DFT results

Compound	Space group	Functional	Theoretical band gap with spin-orbit coupling [eV]
CmBr2F	R3m, rhombohedral	r²SCAN+rVV10	3.10
Ag3ThBr8	R-3m, rhombohedral	r²SCAN+rVV10	0.00